DFT results

Compound	Case	Theory	Remark	Result
tetragonal HfO₂:Si,Sn (P42/nmc, 6.25% Si and 6.25% Sn relative to all cations)	fully relaxed, single Hf₂₈Si₂Sn₂O₆₄ SQS	r²SCAN+rVV10	the tetragonal cell is distorted, and is tetragonal only on average	mean Si charge state from Bader partitioning, positive for electron loss 3.32 e; mean Hf charge state from Bader partitioning, positive for electron loss 2.74 e; mean Sn charge state from Bader partitioning, positive for electron loss 2.60 e; mean O charge state from Bader partitioning, positive for electron loss -1.38 e
antipolar orthorhombic (Pbca) Hf0.75Zr0.25O2 with Si on 6.25% of the cation sites	stress-free, one quasi-random Hf23Zr7Si2O64 cell	r²SCAN+rVV10	-	mean Si charge state from Bader partitioning, positive for electron loss 3.27 e; mean Hf charge state from Bader partitioning, positive for electron loss 2.73 e; mean Zr charge state from Bader partitioning, positive for electron loss 2.69 e; mean O charge state from Bader partitioning, positive for electron loss -1.38 e